monoclinic PdPtAgS$_3$ in C2/m, #12 by PBEsol → bulk elastic modulus 74 GPa
monoclinic Lu$_{10}$PN in P2/m, #10 by PBEsol → bulk elastic modulus 56 GPa
monoclinic Ba$_4$Sr$_2$Te$_5$S in Cm, #8 by PBEsol → bulk elastic modulus 35 GPa
cubic Mg$_2$Sc$_6$N in Fm$\bar{3}$m, #225 by PET-OMAD-S (machine-learned potential) → bulk elastic modulus 60 GPa
Mo5PtAl2 in P-4m2 by EAM (force field) → bulk elastic modulus 205 GPa
hexagonal Hf$_4$SiC$_2$P in P$\bar{6}$m2, #187 by PET-OMAD-S (machine-learned potential) → bulk elastic modulus 172 GPa
triclinic LiCuAl$_2$SeTe$_3$ in P1, #1 by PET-MAD-S 1.6 (machine-learned potential) → bulk elastic modulus 43 GPa
hexagonal Ti$_4$GaC$_2$S in P$\bar{6}$m2, #187 by PBEsol → bulk elastic modulus 167 GPa
orthorhombic Y$_3$TaS$_7$ in Cmcm, #63 by PBEsol → bulk elastic modulus 83 GPa
rhombohedral Ta$_4$Mo in R$\bar{3}$m, #166 by MACE-MPA-0 (machine-learned potential) → bulk elastic modulus 224 GPa
SrZnF5 in C2/c by PET-MAD-S 1.6 (machine-learned potential) → bulk elastic modulus 59 GPa
tetragonal CdMgSSe in P$\bar{4}$m2, #115 by PBEsol → bulk elastic modulus 54 GPa
cubic Nb$_6$RuSn in Pm$\bar{3}$, #200 by PBEsol → bulk elastic modulus 199 GPa
tetragonal Ga$_4$AlAs$_5$ in I$\bar{4}$, #82 by PBEsol → bulk elastic modulus 70 GPa
orthorhombic Ti$_2$CSi in Pmn2$_1$, #31 by PBEsol → bulk elastic modulus 168 GPa
tetragonal ZrRh$_2$Ga in I4/mmm, #139 by PET-OMat-S (machine-learned potential) → bulk elastic modulus 179 GPa
monoclinic Ti$_2$Ta$_5$W in C2, #5 by EAM (force field) → bulk elastic modulus 175 GPa
rhombohedral Sn$_7$Se$_4$Te$_3$ in R3m, #160 by MACE-MPA-0 (machine-learned potential) → bulk elastic modulus 42 GPa
TaMoAuPt in Pmmm by HSE06 → bulk elastic modulus 254 GPa
Cd2SnPbBi4 in I-4 by LDA → bulk elastic modulus 39 GPa
orthorhombic Cs$_2$RbKH$_4$ in Cmmm, #65 by PET-OMat-S (machine-learned potential) → bulk elastic modulus 11 GPa
Y6Sb3TeSe2 in C2/m by MACE-MPA-0 (machine-learned potential) → bulk elastic modulus 60 GPa
tetragonal CaPdAlSi$_2$ in I$\bar{4}$m2, #119 by optB88-vdW → bulk elastic modulus 90 GPa
triclinic KGaF$_3$ in P$\bar{1}$, #2 by vdW-DF2 → bulk elastic modulus 24 GPa